Simulation summary

According to PET-OMAD-S (machine-learned potential), post-perovskite PtCaO3 has a VRH shear modulus G of 72.82 GPa, a Young's modulus E in the Hill approximation of 189.4 GPa, a Poisson's ratio (Voigt–Reuss–Hill average) of 0.300, a longitudinal sound speed in the polycrystalline material of 5.536 km/s, a shear sound speed (polycrystalline) of 2.957 km/s and a θ_D^el of 438.3 K.
According to PBEsol, BeCd3S2Se2 (R3m) (+1% biaxial strain in the (10-10) plane) has a volume of 24 Å^3/atom.
At the rVV10 level, H2InI2Br3 (P1, no. 1) shows an incompressibility of 9 GPa.
According to r²SCAN, Be2Pb2P3Sb (C2) has a heat of formation of 0.0 eV/atom.